Calculated properties

With r2SCAN+rVV10, we obtain for the (100) surface of Tb4Y12As15Te in Im-3m a surface formation energy of 0.9 J/m².
Calculations on Y2ScAlO6 in #36 with r2SCAN+rVV10 yield a formation energy of -3.7 eV/atom.
Calculations on the (210) surface of Li4SrO in #47 with DFT (r2SCAN) yield a surface formation energy of 0.5 J/m².
Calculations on LiHo3Se4 in #139 with DFT (r2SCAN) yield a rigidity modulus of 46 GPa and a Young's modulus (Y) of 114 GPa.
With r2SCAN+U, we obtain for Ba16Cu7Hf2Te7O48 in #123 a magnetization M of 0.0 μB per atom.
Calculations on LiCu2BeAlTe4 in #62 with hybrid DFT (HSE06) yield a calculated minimum direct band gap of 1.51 eV.
Calculations on the (10-1) surface of PdZr2N3 in #11 with DFT (r2SCAN) yield a surface formation energy of 1.2 J/m².
Calculations on AgNb2Se4 in #58 with DFT (r2SCAN) yield an atomic volume of 22 Å^3/atom.